{"compound": "H_i near the HfO₂/InAs(001) interface with In termination", "system": "6.2 Å into the InAs from interface 1, the upper cation-terminated (001) face of InAs against HfO2, bonded to 1 As at charge +1, bonded to 1 In at charge -1", "method": "TASK", "remark": "one site in one model; one charge is only metastable; the same calculation in HSE06 missed its lab check", "+1/0 CTL relative to the InAs VBM [eV]": 1.17}